Computed values

Formula  Symmetry  Functional  Result
MoSiC2  P3m1  PW91  mean Fermi speed 3.570 10⁵ m/s
GaBNSb  P3m1  DFT (PBEsol)  a-axis lattice constant 3.446 angstrom; c-axis lattice parameter 5.833 angstrom